Calculated properties

[r²SCAN] La2GaAl5 in #38: length of lattice vector a = 4.575 Å, unit-cell parameter b = 6.696 Å, unit-cell parameter c = 11.65 Å, density ρ = 4.491 g cm⁻³, ⟨dNN⟩ = 2.852 Å, average bond length from Al to its 6 closest atoms = 2.761 Å